Within DFT-r2SCAN, diffusion of the pair of substitutional C and a vacancy on N sites along the Σ5 (310)[001] symmetric tilt grain boundary in rock-salt TiN (remark: not checked against measurements) is found to have a segregation energy from the same defect in bulk TiN (negative if bound) of -0.51 eV.